At the ωB97M-V without VV10//ωB97X-D3(BJ) level, gaseous As(OH)(OiPr)2 (name: hydroxydiisopropoxyarsine) (remark: not checked against measurements) shows an electronic contribution to the mean static polarizability of 17.5 Å3.
According to r²SCAN molecular dynamics, the Ga PKA in InGaAs₂ (CuAu-ordered ZB, knock-on atom with 4 As neighbours, 144-atom box at 0 K, recoil direction [0.33 -1 -0.5], 25° off the nearest bond, undeflected path passing 1.0 Å from the As atom 2.3 Å ahead, single 11.9 eV recoil run) has a minimum Ga–In distance reached in the cell of 2.53 Å and a shortest In-In interatomic distance in the supercell during the trajectory of 3.48 Å.
At the LDA level, a parallel bilayer of Bi2Se3 sliding from AbCaB CaBcA to AbCaB AbCaB stacking (site letters run upward through the stack, cations lowercase and anions uppercase) (remark: not checked against measurements) shows a lattice const. (fixed to the 1L value) of 4.077 Å, a sliding barrier (out of AbCaB CaBcA stacking) of 72.52 meV per unit cell, a sliding barrier per area (out of AbCaB CaBcA stacking) of 5.038 meV/Å², a sliding barrier (out of AbCaB AbCaB stacking) of 8.00 meV per unit cell and a peak interlayer shear stress (out of AbCaB CaBcA stacking) of 937 MPa.
At the r²SCAN+rVV10 level, pyridine adsorbed on bare 4H-SiC(11-20) (molecularly adsorbed at 0.93 per nm²) shows an E_def(surface) of 1.68 eV, a ΔE_def of the adsorbate of 5.94 eV, an adsorbate-surface interaction energy E_int at the adsorbed geometry of -11.35 eV and a nonlocal dispersion contribution to the adsorption energy of -0.53 eV.
According to HSE06, a complex of hafnium replacing aluminum and hafnium replacing aluminum in wurtzite aluminium nitride (charge 0, spin 1, about Cs symmetry, nucleus: Hf with 5 N at 2.05 to 2.90 Å, part of the defect and with the most spin, mean of 2 alike) (remark: hardly checked against measurements for such a metal; the ground state is unsure; the orbital term is left out, and may be large; the isotropic part lacks core polarization) has a ¹⁷⁷Hf HFC principal value Aii (lowest in magnitude) of 42.7 MHz, an intermediate-magnitude principal value of the ¹⁷⁷Hf hyperfine tensor of 46.2 MHz and a ¹⁷⁷Hf principal hyperfine coupling constant (largest in magnitude) of 87.3 MHz.
According to optB86b-vdW on r²SCAN geometries, cobalt diffusion via vacancies in TiSi (titanium monosilicide) (Pnma, No. 62) (Si-site substitution plus Si vacancy, b < c < a cell convention) (remark: the same calculation in r2SCAN missed its lab check) has a Q at fixed vacancy concentration of 2.38 eV.
At the r²SCAN+rVV10 level, the ligand transfer Cl* + Ga(CH3)3 → CH3* + GaCl(CH3)2, which hands CH3 to a top Cu atom (originally bonded to 3 Cl) on (110) CuCl surface (simulation cell with a 1.60 nm² cross-section parallel to the surface) (remark: other bonds change too; the product has a lower form; the whole slab distorted, so it may not be the real surface) shows a difference in zero-point vibrational energy between the separated products and the separated reactants of 0.00 eV.
As measured, Ni (Fm-3m) has a mean surface energy of 1.9 J/m² (at high temperature, weighted wire creep). According to PBEsol, the (331) surface of Ni (Fm-3m) (unreconstructed, vicinal to (111)) (remark: not checked against measurements) has a γ_surf of 2.7 J/m².